Relaxed structures from a DFT study of Co(CO)3(NO) adsorbed on Co/Si-terminated CoSi(100) precovered with 12.8 H per nm²

They can include metastable forms and reference structures, such as a clean host or a free molecule. Learned potentials proposed many of the starting structures, and made any amorphous part.

A slab (C3Co49H15NO4Si48), relaxed in rev-vdW-DF2 with the first 48 atoms held:
120
Lattice="12.4992 0 0 -3.1248 9.3744 0 0 0 27.5" pbc="T T F"
Co 0 2.219 6
Co 6.25 2.219 6
Co 3.125 5.344 6
Co 9.374 5.344 6
Co 0 8.469 6
Co 6.25 8.469 6
Si 0.983 0 6.055
Si 7.232 0 6.055
Si 4.107 3.125 6.055
Si 10.357 3.125 6.055
Si 0.983 6.25 6.055
Si 7.232 6.25 6.055
Si 4.687 0.58 6.874
Si 10.937 0.58 6.874
Co 2.468 1.562 6.929
Co 8.718 1.562 6.929
Si 1.562 3.704 6.874
Si 7.812 3.704 6.874
Co -0.657 4.687 6.929
Co 5.593 4.687 6.929
Si -1.562 6.829 6.874
Si 4.687 6.829 6.874
Co 2.468 7.812 6.929
Co 8.718 7.812 6.929
Co 4.687 2.468 8.21
Co 10.937 2.468 8.21
Co 1.562 5.593 8.21
Co 7.812 5.593 8.21
Co -1.562 8.718 8.21
Co 4.687 8.718 8.21
Si 0.58 1.562 8.264
Si 6.829 1.562 8.264
Si 3.704 4.687 8.264
Si 9.954 4.687 8.264
Si 0.58 7.812 8.264
Si 6.829 7.812 8.264
Co 5.344 0 9.138
Co 11.594 0 9.138
Si 3.125 0.983 9.084
Si 9.374 0.983 9.084
Co 2.219 3.125 9.138
Co 8.469 3.125 9.138
Si 0 4.107 9.084
Si 6.25 4.107 9.084
Co -0.906 6.25 9.138
Co 5.344 6.25 9.138
Si 3.125 7.232 9.084
Si 9.374 7.232 9.084
Co -0.002 2.204 10.43
Co 6.242 2.203 10.433
Co 3.126 5.348 10.437
Co 9.39 5.316 10.438
Co -0.006 8.461 10.428
Co 6.263 8.465 10.413
Si 7.243 0.025 10.48
Si 4.103 3.136 10.461
Si 10.366 3.11 10.483
Si 0.993 6.269 10.47
Si 7.256 6.261 10.463
Si -2.144 9.366 10.474
Si 4.683 0.576 11.283
Si 10.928 0.555 11.305
Si 1.569 3.69 11.28
Si 7.816 3.671 11.279
Co 5.59 4.713 11.308
Si -1.569 6.802 11.297
Si 4.699 6.849 11.277
Co 2.473 1.557 11.354
Co 8.726 1.563 11.38
Co -0.614 4.673 11.361
Co 2.499 7.839 11.372
Co 8.769 7.779 11.386
Co 4.616 2.473 12.598
Co 7.735 5.498 12.601
Co 1.603 5.586 12.626
Co -1.531 8.706 12.643
Co 4.749 8.726 12.619
Si 0.563 1.493 12.715
Co 10.998 2.47 12.667
Si 9.982 4.604 12.745
Si 3.732 4.719 12.748
Si 0.595 7.755 12.694
Si 6.844 7.762 12.689
Si 6.769 1.544 12.805
Si 6.182 3.952 13.397
Si 3.122 0.875 13.518
Co 2.179 3.023 13.522
Si 0.089 4.034 13.522
Co -0.914 6.194 13.466
Co 5.33 6.247 13.542
Si 3.207 7.166 13.518
Co 8.39 9.242 13.523
Si 9.417 0.965 13.556
Co 8.318 3.066 13.565
Co 2.157 9.337 13.588
Si 9.488 7.226 13.695
H 3.823 3.184 13.911
H 11.258 2.929 14.138
H 1.892 6.072 14.087
H -1.17 9.156 14.123
H 5.134 9.182 14.081
N 8.494 5.811 14.345
H 6.19 0.897 14.419
O 9.399 4.617 14.475
H -0.515 5.101 14.641
H 4.293 0.336 14.722
H 10.626 0.331 14.703
H 2.338 1.897 14.651
H 8.65 1.902 14.713
H -1.552 6.791 14.727
H 2.523 8.177 14.676
H 1.572 3.644 14.764
H 8.909 8.448 14.796
C 5.736 6.827 15.233
Co 6.894 5.124 15.287
C 5.547 4.277 16.011
O 5.653 7.609 16.109
O 4.678 3.72 16.526
C 7.848 5.025 16.78
O 8.45 4.937 17.754

A slab (C3Co49H15NO4Si48), relaxed in rev-vdW-DF2 with the first 48 atoms held:
120
Lattice="12.4992 0 0 -3.1248 9.3744 0 0 0 27.5" pbc="T T F"
Co 0 2.219 6
Co 6.25 2.219 6
Co 3.125 5.344 6
Co 9.374 5.344 6
Co 0 8.469 6
Co 6.25 8.469 6
Si 0.983 0 6.055
Si 7.232 0 6.055
Si 4.107 3.125 6.055
Si 10.357 3.125 6.055
Si 0.983 6.25 6.055
Si 7.232 6.25 6.055
Si 4.687 0.58 6.874
Si 10.937 0.58 6.874
Co 2.468 1.562 6.929
Co 8.718 1.562 6.929
Si 1.562 3.704 6.874
Si 7.812 3.704 6.874
Co -0.657 4.687 6.929
Co 5.593 4.687 6.929
Si -1.562 6.829 6.874
Si 4.687 6.829 6.874
Co 2.468 7.812 6.929
Co 8.718 7.812 6.929
Co 4.687 2.468 8.21
Co 10.937 2.468 8.21
Co 1.562 5.593 8.21
Co 7.812 5.593 8.21
Co -1.562 8.718 8.21
Co 4.687 8.718 8.21
Si 0.58 1.562 8.264
Si 6.829 1.562 8.264
Si 3.704 4.687 8.264
Si 9.954 4.687 8.264
Si 0.58 7.812 8.264
Si 6.829 7.812 8.264
Co 5.344 0 9.138
Co 11.594 0 9.138
Si 3.125 0.983 9.084
Si 9.374 0.983 9.084
Co 2.219 3.125 9.138
Co 8.469 3.125 9.138
Si 0 4.107 9.084
Si 6.25 4.107 9.084
Co -0.906 6.25 9.138
Co 5.344 6.25 9.138
Si 3.125 7.232 9.084
Si 9.374 7.232 9.084
Co -0.002 2.203 10.431
Co 6.242 2.203 10.433
Co 3.126 5.348 10.437
Co 9.39 5.316 10.438
Co -0.006 8.461 10.428
Co 6.263 8.466 10.413
Si 7.243 0.026 10.48
Si 4.103 3.136 10.461
Si 10.366 3.11 10.483
Si 0.993 6.269 10.47
Si 7.256 6.261 10.463
Si -2.144 9.366 10.474
Si 4.683 0.576 11.283
Si 10.928 0.555 11.305
Si 1.569 3.69 11.28
Si 7.816 3.671 11.279
Co 5.59 4.713 11.308
Si -1.569 6.802 11.297
Si 4.699 6.849 11.276
Co 2.473 1.557 11.355
Co 8.726 1.563 11.38
Co -0.614 4.673 11.361
Co 2.499 7.839 11.371
Co 8.769 7.779 11.387
Co 4.616 2.473 12.598
Co 7.734 5.498 12.601
Co 1.602 5.586 12.626
Co -1.53 8.706 12.643
Co 4.749 8.727 12.619
Si 0.563 1.493 12.715
Co 10.998 2.47 12.667
Si 9.982 4.603 12.744
Si 3.732 4.719 12.748
Si 0.595 7.755 12.694
Si 6.843 7.762 12.69
Si 6.769 1.544 12.806
Si 6.181 3.953 13.398
Si 3.122 0.875 13.518
Co 2.18 3.023 13.523
Si 0.09 4.034 13.521
Co -0.913 6.194 13.466
Co 5.329 6.245 13.539
Si 3.207 7.166 13.517
Co 8.39 9.242 13.523
Si 9.417 0.965 13.557
Co 8.317 3.067 13.566
Co 2.157 9.337 13.588
Si 9.489 7.228 13.696
H 3.823 3.183 13.912
H 11.256 2.929 14.137
H 1.893 6.073 14.086
H -1.17 9.156 14.122
H 5.134 9.181 14.081
N 8.495 5.813 14.342
H 6.19 0.897 14.419
O 9.4 4.619 14.474
H -0.515 5.1 14.64
H 4.294 0.335 14.722
H 10.625 0.331 14.703
H 2.337 1.897 14.651
H 8.65 1.902 14.713
H -1.552 6.79 14.727
H 2.524 8.177 14.676
H 1.578 3.645 14.766
H 8.911 8.45 14.797
C 5.726 6.818 15.236
Co 6.899 5.125 15.29
C 5.57 4.252 16.016
O 5.632 7.597 16.113
O 4.715 3.676 16.534
C 7.846 5.081 16.789
O 8.445 5.033 17.767

A slab (C3Co49H15NO4Si48), relaxed in rev-vdW-DF2 with the first 48 atoms held:
120
Lattice="12.4992 0 0 -3.1248 9.3744 0 0 0 27.5" pbc="T T F"
Co 0 2.219 6
Co 6.25 2.219 6
Co 3.125 5.344 6
Co 9.374 5.344 6
Co 0 8.469 6
Co 6.25 8.469 6
Si 0.983 0 6.055
Si 7.232 0 6.055
Si 4.107 3.125 6.055
Si 10.357 3.125 6.055
Si 0.983 6.25 6.055
Si 7.232 6.25 6.055
Si 4.687 0.58 6.874
Si 10.937 0.58 6.874
Co 2.468 1.562 6.929
Co 8.718 1.562 6.929
Si 1.562 3.704 6.874
Si 7.812 3.704 6.874
Co -0.657 4.687 6.929
Co 5.593 4.687 6.929
Si -1.562 6.829 6.874
Si 4.687 6.829 6.874
Co 2.468 7.812 6.929
Co 8.718 7.812 6.929
Co 4.687 2.468 8.21
Co 10.937 2.468 8.21
Co 1.562 5.593 8.21
Co 7.812 5.593 8.21
Co -1.562 8.718 8.21
Co 4.687 8.718 8.21
Si 0.58 1.562 8.264
Si 6.829 1.562 8.264
Si 3.704 4.687 8.264
Si 9.954 4.687 8.264
Si 0.58 7.812 8.264
Si 6.829 7.812 8.264
Co 5.344 0 9.138
Co 11.594 0 9.138
Si 3.125 0.983 9.084
Si 9.374 0.983 9.084
Co 2.219 3.125 9.138
Co 8.469 3.125 9.138
Si 0 4.107 9.084
Si 6.25 4.107 9.084
Co -0.906 6.25 9.138
Co 5.344 6.25 9.138
Si 3.125 7.232 9.084
Si 9.374 7.232 9.084
Co -0.003 2.209 10.424
Co 6.246 2.201 10.435
Co 9.39 5.315 10.436
Co 3.121 5.353 10.443
Co -0.007 8.458 10.428
Co 6.263 8.459 10.417
Si 7.241 0.021 10.488
Si 4.106 3.14 10.46
Si 10.366 3.115 10.487
Si 0.989 6.275 10.48
Si 7.253 6.25 10.459
Si -2.143 9.356 10.472
Si 4.686 0.581 11.278
Si 10.93 0.553 11.294
Co 2.474 1.561 11.331
Si 1.571 3.704 11.278
Si 7.819 3.665 11.28
Co 5.592 4.71 11.314
Si -1.566 6.815 11.288
Si 4.689 6.847 11.282
Co 8.739 1.556 11.383
Co -0.616 4.676 11.37
Co 2.477 7.845 11.397
Co 8.756 7.784 11.377
Co 4.614 2.472 12.597
Co 7.751 5.492 12.605
Co 1.593 5.592 12.644
Co -1.573 8.735 12.645
Co 4.76 8.722 12.629
Si 0.581 1.534 12.662
Co 11.007 2.44 12.672
Si 3.727 4.718 12.749
Si 0.553 7.785 12.738
Si 6.839 7.751 12.678
Si 6.776 1.538 12.804
Si 9.986 4.591 12.766
Si 6.185 3.946 13.407
Si 3.133 0.848 13.47
Co 2.173 2.998 13.525
Si 0.084 4.047 13.545
Co -0.943 6.209 13.463
Co 5.332 6.243 13.55
Si 3.204 7.167 13.528
Si 9.435 0.953 13.57
Co 8.326 3.053 13.56
Si 9.438 7.112 13.618
Co 8.443 9.213 13.557
Co 2.169 9.35 13.604
H 0.701 0.082 13.947
H 3.812 3.172 13.915
H 11.299 2.937 14.14
H 1.902 6.07 14.105
H 5.162 9.176 14.098
H 6.201 0.893 14.441
N 8.468 5.753 14.394
O 9.37 4.565 14.507
H 2.345 1.826 14.632
H -0.553 5.114 14.647
H 4.326 0.38 14.733
H 8.659 1.891 14.714
H -1.528 6.874 14.702
H 2.531 8.183 14.687
H 8.581 8.232 14.747
H 10.791 0.415 14.752
H 1.493 3.599 14.756
C 5.735 6.822 15.244
Co 6.848 5.101 15.323
C 5.477 4.277 16.026
O 5.653 7.609 16.115
O 4.592 3.733 16.527
C 7.788 4.971 16.824
O 8.38 4.867 17.802

A slab (C3Co49H15NO4Si48), relaxed in rev-vdW-DF2 with the first 48 atoms held:
120
Lattice="12.4992 0 0 -3.1248 9.3744 0 0 0 27.5" pbc="T T F"
Co 0 2.219 6
Co 6.25 2.219 6
Co 3.125 5.344 6
Co 9.374 5.344 6
Co 0 8.469 6
Co 6.25 8.469 6
Si 0.983 0 6.055
Si 7.232 0 6.055
Si 4.107 3.125 6.055
Si 10.357 3.125 6.055
Si 0.983 6.25 6.055
Si 7.232 6.25 6.055
Si 4.687 0.58 6.874
Si 10.937 0.58 6.874
Co 2.468 1.562 6.929
Co 8.718 1.562 6.929
Si 1.562 3.704 6.874
Si 7.812 3.704 6.874
Co -0.657 4.687 6.929
Co 5.593 4.687 6.929
Si -1.562 6.829 6.874
Si 4.687 6.829 6.874
Co 2.468 7.812 6.929
Co 8.718 7.812 6.929
Co 4.687 2.468 8.21
Co 10.937 2.468 8.21
Co 1.562 5.593 8.21
Co 7.812 5.593 8.21
Co -1.562 8.718 8.21
Co 4.687 8.718 8.21
Si 0.58 1.562 8.264
Si 6.829 1.562 8.264
Si 3.704 4.687 8.264
Si 9.954 4.687 8.264
Si 0.58 7.812 8.264
Si 6.829 7.812 8.264
Co 5.344 0 9.138
Co 11.594 0 9.138
Si 3.125 0.983 9.084
Si 9.374 0.983 9.084
Co 2.219 3.125 9.138
Co 8.469 3.125 9.138
Si 0 4.107 9.084
Si 6.25 4.107 9.084
Co -0.906 6.25 9.138
Co 5.344 6.25 9.138
Si 3.125 7.232 9.084
Si 9.374 7.232 9.084
Co -0.006 2.213 10.431
Co 6.253 2.213 10.426
Co 3.105 5.33 10.425
Co 9.377 5.344 10.431
Co 0.012 8.458 10.43
Co 6.254 8.46 10.411
Si 0.99 0.014 10.479
Si 4.111 3.132 10.495
Si 10.362 3.137 10.471
Si 0.98 6.242 10.509
Si 7.242 6.261 10.476
Si 4.109 9.364 10.465
Si 4.695 0.566 11.296
Si 10.938 0.588 11.275
Co 2.468 1.549 11.343
Co 8.728 1.559 11.325
Si 1.559 3.692 11.305
Si 7.821 3.685 11.292
Si -1.549 6.826 11.297
Si 4.685 6.799 11.269
Co -0.633 4.678 11.352
Co 5.636 4.675 11.363
Co 2.491 7.772 11.375
Co 8.718 7.85 11.357
Co 10.889 2.454 12.612
Co 7.865 5.58 12.638
Co -1.507 8.721 12.634
Co 4.709 8.688 12.575
Si 6.851 1.472 12.719
Co 4.786 2.489 12.655
Si 3.707 4.688 12.728
Si 9.984 4.682 12.724
Si 6.806 7.769 12.716
Co 1.565 5.551 12.751
Si 0.6 7.792 12.768
Si 0.549 1.557 12.852
Si 3.216 0.931 13.441
Si 9.354 0.826 13.456
Co 2.243 3.011 13.451
Co 8.462 2.986 13.536
Si 0.02 3.929 13.52
Si 6.35 4.062 13.548
Co -1.036 6.215 13.543
Co 5.327 6.19 13.477
Si 9.404 7.198 13.454
Co 2.216 9.288 13.46
Si 3.258 7.175 13.593
Co 8.406 9.349 13.592
H 10.095 3.18 13.934
H 5.186 2.941 14.137
H 8.212 6.083 14.098
H -1.092 9.178 14.1
H -0.088 0.883 14.457
H 8.612 1.843 14.65
N 1.53 5.755 14.622
H 10.561 0.347 14.721
H 7.703 3.572 14.74
H 5.608 5.135 14.655
H 5.139 6.958 14.735
H 8.747 8.212 14.659
H 2.74 3.419 14.927
H 5.832 0.2 14.971
H 2.044 2.909 15.041
H 1.918 9.203 15.042
O 2.459 6.608 15.095
C -1.523 6.204 15.348
Co 0.087 5.119 15.568
O 10.17 6.552 16.146
C -0.687 3.667 16.198
O 11.331 2.718 16.656
C 0.506 5.864 17.135
O 0.8 6.283 18.164

A slab (C3Co49H15NO4Si48), relaxed in rev-vdW-DF2 with the first 48 atoms held:
120
Lattice="12.4992 0 0 -3.1248 9.3744 0 0 0 27.5" pbc="T T F"
Co 0 2.219 6
Co 6.25 2.219 6
Co 3.125 5.344 6
Co 9.374 5.344 6
Co 0 8.469 6
Co 6.25 8.469 6
Si 0.983 0 6.055
Si 7.232 0 6.055
Si 4.107 3.125 6.055
Si 10.357 3.125 6.055
Si 0.983 6.25 6.055
Si 7.232 6.25 6.055
Si 4.687 0.58 6.874
Si 10.937 0.58 6.874
Co 2.468 1.562 6.929
Co 8.718 1.562 6.929
Si 1.562 3.704 6.874
Si 7.812 3.704 6.874
Co -0.657 4.687 6.929
Co 5.593 4.687 6.929
Si -1.562 6.829 6.874
Si 4.687 6.829 6.874
Co 2.468 7.812 6.929
Co 8.718 7.812 6.929
Co 4.687 2.468 8.21
Co 10.937 2.468 8.21
Co 1.562 5.593 8.21
Co 7.812 5.593 8.21
Co -1.562 8.718 8.21
Co 4.687 8.718 8.21
Si 0.58 1.562 8.264
Si 6.829 1.562 8.264
Si 3.704 4.687 8.264
Si 9.954 4.687 8.264
Si 0.58 7.812 8.264
Si 6.829 7.812 8.264
Co 5.344 0 9.138
Co 11.594 0 9.138
Si 3.125 0.983 9.084
Si 9.374 0.983 9.084
Co 2.219 3.125 9.138
Co 8.469 3.125 9.138
Si 0 4.107 9.084
Si 6.25 4.107 9.084
Co -0.906 6.25 9.138
Co 5.344 6.25 9.138
Si 3.125 7.232 9.084
Si 9.374 7.232 9.084
Co -0.001 2.218 10.431
Co 6.253 2.208 10.419
Co 3.125 5.343 10.431
Co 9.377 5.334 10.419
Co 0.004 8.459 10.419
Co 6.248 8.467 10.431
Si 0.984 0.003 10.464
Si 7.24 0.008 10.503
Si 4.109 3.127 10.465
Si 10.365 3.133 10.502
Si 0.992 6.258 10.502
Si 7.233 6.252 10.465
Si 4.693 0.567 11.279
Si 10.932 0.565 11.304
Co 2.475 1.552 11.325
Si 1.559 3.688 11.306
Si 7.817 3.692 11.278
Co 5.601 4.676 11.324
Si -1.556 6.817 11.277
Si 4.684 6.813 11.308
Co 8.725 7.801 11.323
Co 8.742 1.563 11.387
Co -0.631 4.688 11.385
Co 2.494 7.812 11.388
Co 4.679 2.466 12.574
Co 7.805 5.593 12.575
Co -1.57 8.717 12.571
Co 11.016 2.465 12.668
Co 1.645 5.587 12.667
Co 4.767 8.712 12.67
Si 0.602 1.463 12.761
Si 6.794 1.55 12.782
Si 3.727 4.586 12.759
Si 9.921 4.675 12.779
Si 6.851 7.712 12.761
Si 0.545 7.803 12.782
Si 3.178 0.885 13.471
Co 2.163 2.993 13.533
Co 8.418 3.093 13.504
Si 6.303 4.008 13.467
Si 0.07 4.079 13.547
Co 5.288 6.115 13.531
Co -0.947 6.219 13.501
Si 9.43 7.133 13.462
Co 8.414 9.248 13.522
Co 2.172 9.342 13.506
Si 9.443 0.955 13.55
Si 3.193 7.206 13.553
H 11.377 2.939 14.138
H 2.006 6.06 14.137
H 5.134 9.183 14.14
H 10.668 0.343 14.716
H 5.421 0.818 14.717
H 2.587 1.955 14.684
H 8.695 2.012 14.674
H 1.277 3.457 14.72
H 8.495 3.943 14.717
H -0.681 5.14 14.667
H 5.714 5.073 14.682
H 4.395 6.58 14.715
H -0.79 7.07 14.707
H 8.84 8.214 14.665
H 2.437 8.263 14.676
O 6.588 7.617 16.779
O -1.542 9.176 16.775
O 10.313 4.345 16.853
N 9.889 5.385 17.143
C 7.657 7.331 17.09
C -2.195 8.284 17.09
Co 9.319 6.869 17.602
C 9.22 7.116 19.376
O 9.165 7.254 20.515

A slab (C3Co49H15NO4Si48), relaxed in rev-vdW-DF2 with the first 48 atoms held:
120
Lattice="12.4992 0 0 -3.1248 9.3744 0 0 0 27.5" pbc="T T F"
Co 0 2.219 6
Co 6.25 2.219 6
Co 3.125 5.344 6
Co 9.374 5.344 6
Co 0 8.469 6
Co 6.25 8.469 6
Si 0.983 0 6.055
Si 7.232 0 6.055
Si 4.107 3.125 6.055
Si 10.357 3.125 6.055
Si 0.983 6.25 6.055
Si 7.232 6.25 6.055
Si 4.687 0.58 6.874
Si 10.937 0.58 6.874
Co 2.468 1.562 6.929
Co 8.718 1.562 6.929
Si 1.562 3.704 6.874
Si 7.812 3.704 6.874
Co -0.657 4.687 6.929
Co 5.593 4.687 6.929
Si -1.562 6.829 6.874
Si 4.687 6.829 6.874
Co 2.468 7.812 6.929
Co 8.718 7.812 6.929
Co 4.687 2.468 8.21
Co 10.937 2.468 8.21
Co 1.562 5.593 8.21
Co 7.812 5.593 8.21
Co -1.562 8.718 8.21
Co 4.687 8.718 8.21
Si 0.58 1.562 8.264
Si 6.829 1.562 8.264
Si 3.704 4.687 8.264
Si 9.954 4.687 8.264
Si 0.58 7.812 8.264
Si 6.829 7.812 8.264
Co 5.344 0 9.138
Co 11.594 0 9.138
Si 3.125 0.983 9.084
Si 9.374 0.983 9.084
Co 2.219 3.125 9.138
Co 8.469 3.125 9.138
Si 0 4.107 9.084
Si 6.25 4.107 9.084
Co -0.906 6.25 9.138
Co 5.344 6.25 9.138
Si 3.125 7.232 9.084
Si 9.374 7.232 9.084
Co 0.003 2.22 10.408
Co 6.251 2.224 10.418
Co 3.093 5.333 10.441
Co 9.395 5.346 10.429
Co 0.009 8.436 10.428
Co 6.238 8.456 10.436
Si 4.103 3.139 10.472
Si 10.369 3.152 10.494
Si 0.966 6.223 10.532
Si 7.236 6.254 10.459
Si -2.124 9.366 10.465
Si 4.107 9.373 10.493
Si 4.696 0.572 11.263
Si 10.94 0.575 11.255
Co 2.523 1.529 11.306
Si 1.545 3.692 11.324
Si 7.827 3.696 11.275
Si -1.545 6.823 11.31
Si 4.676 6.837 11.286
Co 8.705 7.832 11.334
Co 8.747 1.575 11.363
Co -0.658 4.668 11.438
Co 5.58 4.714 11.364
Co 2.495 7.766 11.369
Co 7.792 5.559 12.543
Si 0.603 1.522 12.645
Co 10.998 2.387 12.638
Co 4.737 2.511 12.631
Co -1.542 8.759 12.635
Si 6.84 1.55 12.671
Si 3.676 4.67 12.72
Co 4.688 8.722 12.676
Co 1.589 5.585 12.815
Si 0.567 7.818 12.782
Si 6.818 7.789 12.762
Si 9.922 4.673 12.872
Si 9.372 7.098 13.392
Co 2.236 9.324 13.395
Si 3.283 0.884 13.491
Si 9.463 0.868 13.492
Co 2.16 2.918 13.468
Si 6.283 4.026 13.505
Co 8.421 3.061 13.6
Si 0.005 3.976 13.634
Co 5.383 6.2 13.581
Co -1.018 6.274 13.571
Si 3.197 7.174 13.598
Co 8.471 9.253 13.56
H 0.751 0.001 13.932
H 11.344 2.793 14.117
H 5.043 2.912 14.115
H 3.706 9.102 14.109
H 9.331 3.99 14.443
H 6.432 6.951 14.386
H 8.588 8.107 14.632
H 4.662 0.303 14.732
H 8.76 1.849 14.663
H 2.617 1.894 14.669
H 1.324 3.251 14.686
H 7.439 3.432 14.73
H 5.574 5.05 14.668
N 1.534 5.797 14.691
H 4.712 6.732 14.79
H 11.335 0.491 14.892
O 2.419 6.717 15.135
C -1.199 6.733 15.366
Co 0.081 5.254 15.66
O -1.691 7.471 16.145
C -0.969 4.011 16.363
O 10.867 3.205 16.86
C 0.634 5.91 17.226
O 1.006 6.276 18.247

A slab (Co48H15Si48), relaxed in rev-vdW-DF2 with the first 48 atoms held:
111
Lattice="12.4992 0 0 -3.1248 9.3744 0 0 0 27.5" pbc="T T F"
Co 0 2.219 6
Co 6.25 2.219 6
Co 3.125 5.344 6
Co 9.374 5.344 6
Co 0 8.469 6
Co 6.25 8.469 6
Si 0.983 0 6.055
Si 7.232 0 6.055
Si 4.107 3.125 6.055
Si 10.357 3.125 6.055
Si 0.983 6.25 6.055
Si 7.232 6.25 6.055
Si 4.687 0.58 6.874
Si 10.937 0.58 6.874
Co 2.468 1.562 6.929
Co 8.718 1.562 6.929
Si 1.562 3.704 6.874
Si 7.812 3.704 6.874
Co -0.657 4.687 6.929
Co 5.593 4.687 6.929
Si -1.562 6.829 6.874
Si 4.687 6.829 6.874
Co 2.468 7.812 6.929
Co 8.718 7.812 6.929
Co 4.687 2.468 8.21
Co 10.937 2.468 8.21
Co 1.562 5.593 8.21
Co 7.812 5.593 8.21
Co -1.562 8.718 8.21
Co 4.687 8.718 8.21
Si 0.58 1.562 8.264
Si 6.829 1.562 8.264
Si 3.704 4.687 8.264
Si 9.954 4.687 8.264
Si 0.58 7.812 8.264
Si 6.829 7.812 8.264
Co 5.344 0 9.138
Co 11.594 0 9.138
Si 3.125 0.983 9.084
Si 9.374 0.983 9.084
Co 2.219 3.125 9.138
Co 8.469 3.125 9.138
Si 0 4.107 9.084
Si 6.25 4.107 9.084
Co -0.906 6.25 9.138
Co 5.344 6.25 9.138
Si 3.125 7.232 9.084
Si 9.374 7.232 9.084
Co -0.013 2.214 10.43
Co 6.239 2.199 10.426
Co 9.381 5.331 10.42
Co 3.135 5.351 10.434
Co 0.002 8.461 10.429
Co 6.251 8.464 10.412
Si 7.237 0.015 10.5
Si 4.105 3.127 10.472
Si 10.353 3.126 10.501
Si 7.242 6.246 10.47
Si 0.997 6.267 10.486
Si -2.143 9.372 10.467
Si 4.688 0.576 11.293
Si 10.917 0.56 11.31
Co 2.467 1.549 11.341
Si 1.563 3.685 11.286
Si 7.807 3.681 11.297
Co 5.616 4.658 11.287
Si -1.557 6.812 11.279
Si 4.704 6.837 11.28
Co 8.753 7.8 11.326
Co 8.73 1.53 11.362
Co -0.634 4.688 11.379
Co 2.51 7.836 11.395
Co 4.641 2.474 12.605
Co 1.621 5.561 12.629
Co 7.829 5.613 12.587
Co -1.538 8.691 12.634
Si 0.559 1.497 12.698
Co 10.985 2.482 12.671
Si 0.598 7.73 12.722
Si 6.864 7.738 12.726
Co 4.782 8.737 12.664
Si 6.769 1.601 12.836
Si 3.764 4.693 12.759
Si 9.914 4.669 12.763
Co 5.321 6.192 13.381
Si 3.114 0.868 13.495
Co 2.185 3.01 13.519
Co 8.405 3.07 13.454
Si 0.074 4.062 13.533
Si 6.328 4.089 13.482
Co -0.94 6.196 13.502
Si 9.431 7.125 13.491
Si 3.249 7.156 13.548
Co 8.406 9.256 13.512
Si 9.432 0.979 13.577
Co 2.145 9.345 13.589
H 3.803 3.243 13.925
H 11.387 2.95 14.145
H 1.956 6.05 14.084
H -1.209 9.166 14.11
H 5.166 9.16 14.137
H 6.181 0.887 14.431
H 2.346 1.89 14.644
H 4.292 0.332 14.722
H 10.667 0.365 14.709
H 8.711 1.978 14.702
H 1.44 3.599 14.727
H -0.662 5.13 14.662
H 2.493 8.21 14.668
H 8.839 8.177 14.674
H -0.901 6.94 14.784
